{"compound": "Sn(SO₄)₂·2H₂O", "space_group": "No. 14", "method": "r²SCAN+rVV10", "average phonon frequency of the Sn atoms [cm-1]": 198, "average phonon frequency of the H atoms [cm-1]": 1605, "average phonon frequency of the S atoms [cm-1]": 682, "average phonon frequency of the O atoms [cm-1]": 508}
{"compound": "Mo₂LaO₇F", "space_group": "No. 13", "method": "HSE", "clamped-ion dielectric permittivity ε(∞)": 3.33, "n": 1.82, "optical birefringence": 0.214, "normal-incidence reflectivity from ε∞": 0.085, "electronic polarizability [Å³ per formula unit]": 18.9}
{"compound": "Nd₄N₂Se₃", "space_group": "No. 15", "system": "T = 600 K", "method": "r²SCAN", "median mean free path (MFP) of heat-conducting phonons [nm]": 8.9, "median group velocity of heat-carrying phonons [km s⁻¹]": 2.2, "median relaxation time of heat-carrying phonons [ps]": 3.7}
{"compound": "SnAg₂SrSe₂S₂", "space_group": "No. 5", "system": "conduction electrons", "method": "HSE06 with spin–orbit coupling", "thermoelectric power (TEP) at 300 K with doping of 1e+18 per cubic centimetre [uV/K]": -330, "thermoelectric power (TEP) at 300 K with doping of 1e+19 per cubic centimetre [uV/K]": -150, "thermoelectric power (TEP) at 300 K with doping of 1e+20 per cubic centimetre [uV/K]": -41}